When ReO3-type aluminum fluoride is calculated with HSE06@PBE, the calculated band gap is 10.1 eV. When AlF3 (R-3c) is measured, the band gap is 11.0 eV (approximate value). We ran DFT-LDA on PtTe2 [P-3m1] (remark: doubtful) and found that its average Fermi velocity is 5.631 10⁵ m/s. When KGe3P3 [Pmc21] (+2.4% biaxial strain in the (001) plane) is calculated with PET-MAD-S 1.6+D3(BJ) (machine-learned potential), the energy relative to the unstrained structure is 6.414 meV atom⁻¹ and the mean in-plane normal stress in the tension-positive convention is 1.637 GPa. When Pt$_{4}$SiGe$_{3}$ [Pm] ((100) in-plane biaxial strain of +1%) is calculated with DFT (PBEsol), the electronic density of states near the Fermi level (within about 0.2 eV) is 0.258 states/eV per atom, the energy relative to the unstrained structure is 2.168 meV atom⁻¹ and the mean in-plane normal stress in the tension-positive convention is 2.119 GPa. We ran DFT (PBEsol) on Ba$_{4}$P$_{2}$FCl [C2/m] ((010) in-plane biaxial strain of -0.5%) and found that its calculated direct gap E$_{g}$,dir is 0.983 eV. We ran HSE06@PBE on GaLiK$_{4}$F$_{8}$ [C2/m] and found that its calculated band gap is 6.9 eV. When NiVO3F [P21/m] is calculated with PBE+U, the net magnetization is 0.0 μB/atom. When quartz-type BPO4 [P3121] (+3% biaxial strain in the (0001) plane, other dimensions held) is calculated with DFT (PBEsol), the average nearest-neighbor distance is 1.483 Å, the shortest B–neighbor distance in the first coordination shell is 1.472 Å and the longest center-to-vertex distance in the B coordination polyhedron is 1.472 Å.